First-principles data

rev-vdW-DF2 gives H adatom on the Mo(110) surface with an initial I areal density of 6.2 nm⁻² (slab area 1.12 × 10⁻¹⁴ cm² per cell) a shortest H–Mo bond length between adsorbate and surface of 1.92 Å.